Calculated properties

ordered Sn0.5Ge0.5Te2, two-dimensional structure | PBE+SOC | density of states N(E) averaged over approximately E_F ± 0.4 eV: 0.685 states/eV per atom
(110)-oriented zinc-blende CoN surface, 4.5 Å thick film | DFT-PBE | surface energy σ: 1.18 J/m^2
(11-20)-oriented Au2Ba surface [P6/mmm, hexagonal], 12.0 Å thick film | DFT (LDA) (remark: doubtful: it includes the strain energy of another functional's geometry) | surface energy σ: 0.84 J/m^2
Na4Cl3F [Pm-3m, cubic] | DFT-r2SCAN (remark: doubtful: it includes the strain energy of another functional's geometry) | energy relative to the composition-weighted average of NaF and NaCl in their Fm-3m forms: 90.44 meV atom⁻¹